## 5-cation-layer unsupported (011) slab of polar Pmn2_1 HfO2, indexed on a 3.4 × 5.1 × 3.8 Å cell, at -3% biaxial strain, bare, faces named by its polarization as cut
one-shot HSE06 on r²SCAN+rVV10 orbitals and geometries results
remark: not checked against measurements
energy of the equally strained crystal that it was cut from relative to the bulk monoclinic (P21/c) phase without strain: 223.0 meV per cation